* interstitial H near the interface of SiO2 on relaxed Si0.25Ge0.75(001), 0.4 Å into the Si0.25Ge0.75 from interface 1, bonded to 2 Si at charge +1, bonded to 1 Si at charge -1: HSE06 (remark: one site in one model; a metastable level; its rebonding leaves an atom further out short of a bond; this method missed its lab check; includes rebonding) vertical trap level above E_V of Si0.25Ge0.75, charge state 0 → -1 1.01 eV, relaxation energy after the vertical transition from charge 0 to -1 0.75 eV, total mass-weighted displacement, 0/-1 8.2 amu^½ Å